Calculated properties

rock salt GaN with Zn on 25% of the cation sites and Mo on 8.33% of the cation sites, stress-free, one quasi-random Ga32Zn12Mo4N48 cell
functional: LDA
remark: not checked against measurements
lattice parameter a: 4.233 Å

zinc-blende GeSi, Ag_{Si}, an ordered alloy, charge -1, spin 1, about C3v symmetry, nucleus: Ge with 3 Si at 2.36 to 2.39 Å and 1 Ag at 2.50 Å, 2.5 Å from the atom with the most spin, mean of 3 alike
functional: r²SCAN on HSE06 geometries
remark: the ground state is unsure; the isotropic part lacks core polarization
a_iso(⁷³Ge): -29.7 MHz
anisotropic ⁷³Ge hyperfine coupling constant b (A∥ = a + 2b): -6.72 MHz

shorted capacitor of tetragonal (P4mm) BaTiO3 (001) on SrO-ended SrRuO3(001) and under TiN(001), 17 cation planes thick, ending in TiO2, cubic perovskite SrRuO3 and rock-salt TiN strained to fit the film, abrupt single-domain model, polarized away from the top interface, planes counted from the interface that the polarization points away from
functional: r²SCAN+rVV10
remark: not checked against measurements; the top electrode is strained by up to 6.1%
mean net Bader charge on the cations of cation layer 7: 2.29 e
mean net Bader charge on the cations of cation layer 8: 1.56 e
mean net Bader charge on the cations of cation layer 9: 2.29 e
mean net Bader charge on the cations of cation layer 10: 1.56 e
mean net Bader charge on the cations of cation layer 11: 2.29 e
mean net Bader charge on the cations of cation layer 12: 1.56 e

bare Ru(0001), C atom (bonded to H, 2 C and Ni; one of 4 alike) of intact adsorbed NiCp2, coverage 0.99 per nm²
functional: RPBE ΔSCF on r²SCAN+rVV10 geometries
remark: not checked against measurements; partly dissociated, with a bond stretched by over 18%
C 1s BE shift from C with 4 bonded H neighbors in CH4 vapor (WF of the adsorbate-free surface added): -1.75 eV

(101)-oriented alpha-cristobalite SiO2 with a silanol number of 4.9 OH/nm2 (all single silanols), reaction O-H* + BCl3 + pyridine → O-BCl2* + pyridine·HCl (first ligand exchange), 1.63 nm² cell
functional: RPBE//r²SCAN+rVV10
remark: r2SCAN+rVV10 missed its lab check on barriers; a higher saddle may lie on the way; the saddle covers only a later part of the step
ETS − EIS (activation barrier from the start of the path): 0.12 eV
transition-state energy relative to the separated reactants: -0.92 eV
effective activation barrier E_eff (maximum height of any state above any preceding state, desorption included): 0.38 eV

Re in the Σ5 (001) twist grain boundary of FCC Rh, one solute atom per 0.72 nm²
functional: PBEsol
remark: the same calculation in r2SCAN missed its lab check
impurity segregation energy from substitutional solution in bulk rhodium, energetically most favourable site (negative if bound): -0.15 eV

a-InGaZnO4, O atom (bonded to 2 In and 2 Zn; 2.69 Å from the defect) at an O vacancy with one H 2.3 Å away (charge -1; as H on metal; the missing O was bonded to 1 In and 2 Ga; the metals nearest to the vacant site are Ga at 1.5 Å, Zn at 1.6 Å, Zn at 2.3 Å, Ga at 2.5 Å and Ga at 3.0 Å)
functional: LAK on r²SCAN geometries
remark: such values missed their lab check; a learned potential made the glass; metals trap two of the electrons, and in HSE06 such forms are almost never as stable as charge +1
¹⁷O quadrupolar coupling constant C_Q: 2.32 MHz

ruthenium monosilicide (Pm-3m, No. 221), in uniaxial strain normal to (110), lateral lattice held
functional: PBEsol
remark: past the first instability in r2SCAN
tensile Cauchy stress σ at a strain of 27%: 37.7 GPa
tensile Cauchy stress σ at a strain of 30%: 36.5 GPa

intermediate in the aqueous cleavage of the Ge-O bond of Ge(GeH3)(OH)2-OGeH3 (a cluster model of germanium's native oxide) by F⁻, 3 further explicit waters, etchant at 1 mol/L, associative path; at this point: adduct
functional: ωB97M-V/SMD//B3LYP-D4
Wiberg bond index of the Ge–O bond to the leaving group: 0.55
intrinsic atomic orbital partial charge on the central germanium atom: 1.36 e
q_IAO(leaving O): -0.92 e
Wiberg bond index of the newly formed Ge–F bond: 0.39

gaseous In(NMe3)⁻, in loosely held pieces, anion of: (trimethylamine)indium
functional: ωB97M-V//ωB97X-D3(BJ)
ground-state spin multiplicity (2S + 1): 3

bare Mo(110) slab, surface Mo atom (bonded to 10 Mo, and to F of the adsorbate; level with the adsorbate-free surface's top heavy atom; one of 2 alike) beside intact adsorbed CF3, coverage 0.89 per nm²
functional: r²SCAN on r²SCAN+rVV10 geometries
ground-state Bader charge of Mo: 0.15 e
QTAIM charge of Mo in the presence of the core hole, including the hole's charge: -0.28 e

a regular As-As bond with added NH near the interface of Al2O3 on As-terminated GaAs(001), 1.0 Å into the GaAs from interface 1, the upper As-terminated (001) face of GaAs against Al2O3
functional: HISS
remark: one site in one model; shallow levels aren't counted; a lower structure may be missing; the passivant doesn't stay bonded at the defect; includes a wider rearrangement of the stack
lowest-energy charge state with the Fermi level at the GaAs valence band edge: -1 e
equilibrium charge state with EF at the conduction band edge of GaAs: -2 e

hydroxylated α-Al2O3(0001), with 15.3 bridging OH per nm², N atom (in a molecule with no bond to the surface; bonded to 2 H and C; accepting an H bond from O) of intact adsorbed (3-aminopropyl)triethoxysilane, coverage 0.73 per nm²
functional: r²SCAN ΔSCF on r²SCAN+rVV10 geometries
remark: its lab check passed, but had no case like this
N 1s binding energy (referenced to the vacuum level of the adsorbate-free surface, calibrated to one measured line): 403.86 eV

amorphous 1:4:1 indium-gallium-zinc oxide, O atom (neighbours Ga at 1.79 Å (which has 4 O), In at 2.09 Å (5 O), In at 2.14 Å (4 O); 2.48 Å from the defect) at interstitial H (charge -1; as H on metal; nearest metals In at 1.9 Å, In at 2.1 Å, Ga at 2.8 Å, In at 3.0 Å and Ga at 3.0 Å)
functional: HSE06 on r²SCAN geometries
remark: such values missed their lab check; a learned potential made the glass; usually not the lowest form at this charge
¹⁷O quadrupolar coupling constant C_Q: 5.56 MHz
quadrupolar asymmetry: 0.41

zircon-type hafnium orthosilicate, F_{O}-V_{O}, charge -2, spin 1/2, about Cs symmetry, nucleus: F with 2 Hf at 2.06 to 2.23 Å, part of the defect, 4.36 Å from the atom with the most spin
functional: r²SCAN on HSE06 geometries
Voronoi spin population of the atom: -0.001 electrons

hydroxylated monoclinic HfO2(-111), with 2.3 terminal OH, 2.3 bridging OH and 2.3 H2O per nm², reaction O-H* + BCl3 → O-BCl2* + HCl (first ligand exchange), 1.31 nm² cell
functional: HSE06-D3(BJ)//r²SCAN+rVV10
computed HOMO–LUMO gap of the thin slab before reaction (including surface states): 5.85 eV
slab HOMO energy vs. vacuum before reaction: -7.28 eV
energy of the slab's lowest unoccupied state relative to the vacuum level before reaction: -1.43 eV

a-Ga-Zn-O (cation ratio Ga:Zn = 1:2), Ga atom (bonded to 5 O at 1.85 to 2.06 Å), defect-free, quenched sample 5
functional: LAK on r²SCAN geometries
remark: such values missed their lab check; a learned potential made the glass
⁷¹Ga quadrupolar coupling constant C_Q: 12.8 MHz

aluminum nitride (P63mc, No. 186), Be_i at a pure-edge threading dislocation with b = 1/3⟨11-20⟩, Burgers vector 1/3⟨11-20⟩, line along [0001], glide plane (1-100), core structure: 4 ring, one defect per 10.0 Å of line
functional: r²SCAN
shortest bond length of Be at the dislocation core in the 0 charge state: 1.63 Å
Loewdin partial charge of the beryllium atom at the dislocation core, for overall defect charge 0: 1.58 e
core-centre distance of the minimum-energy site, charge 0: 1.4 Å
Voronoi excess volume, before segregation, of its most favourable core site at charge 0: 5.4 %

dissociation of adsorbed SiHCl3 into adsorbed SiCl3 and H on the Br-covered, Si-terminated Mo3Si(110) surface (7.4 Br nm⁻²), 1.35 nm² cell
functional: rev-vdW-DF2
remark: the layer rearranges into a higher form than its reference, and a lower one may exist; DFT didn't follow the whole path
length of the breaking Si-H bond in the transition state: 1.61 Å
magnitude of the TS imaginary frequency with the slab atoms held fixed: 87 cm-1
q_Bader(ads) at the TS: -0.13 e
ΔZPE‡ (forward): -0.04 eV

B in the Si dangling-bond site backed by two Si and one O, near the interface between HfSiO4 and Si(001), 0.6 Å into the Si from interface 2, the lower (001) face of Si against HfSiO4
functional: HSE06
remark: one site in one model; shallow levels aren't counted
thermodynamically stable charge state across the entire band gap of Si: 0.00 e

polar o-HfO2 with 12.5% of the cations replaced by Y and 3.12% of the O sites left vacant as compensation, (111) film at 0% biaxial strain, one quasi-random Hf28Y4O62 cell, uniform polarization reversal with the polar and spacer layers swapping roles
functional: r²SCAN+rVV10
remark: this method missed its lab check; real films switch at far lower fields
intrinsic switching field from the maximum slope of the energy path, forward: 9.1 MV/cm
Ec (intrinsic, max. path slope, backward): 3.3 MV/cm

S diffusing along the Ir(111)/TiN(111) CSL interface (N termination), matched at 16:13 surface cells, rotated by 13.9°, TiN strained by 0.8% and 0.8%
functional: r²SCAN
remark: this method missed its lab check; an idealized interface
segregation energy referenced to the solute's lowest-energy site in bulk Ir (negative values favor segregation): -2.58 eV

gaseous AsOI, name: iodooxoarsenic
functional: G0W0@ωB97X-D3(BJ)//ωB97X-D3(BJ)
electron binding energy of occupied level 1, numbered downward from the highest with degenerate levels taken together: 10.1 eV
electron binding energy of occupied level 2, numbered downward from the highest with degenerate levels taken together: 10.1 eV
electron binding energy of occupied level 3, numbered downward from the highest with degenerate levels taken together: 10.3 eV
electron binding energy of occupied level 4, numbered downward from the highest with degenerate levels taken together: 12.9 eV
electron binding energy of occupied level 5, numbered downward from the highest with degenerate levels taken together: 13.5 eV
electron binding energy of occupied level 6, numbered downward from the highest with degenerate levels taken together: 18.4 eV

HfZrO4 (Pc), S on O's site, on the O site with 2 Hf + 1 Zr neighbours at a mean 2.11 Å, net spin 0 μB at charge +2 and 1 μB at charge +1, in a metastable form at charge +1
functional: HISS
remark: one charge is never the lowest (negative U); this method missed its lab check
(2+/+) double donor level above the valence band: 3.02 eV
(2+/+) double donor level below the conduction band: 3.48 eV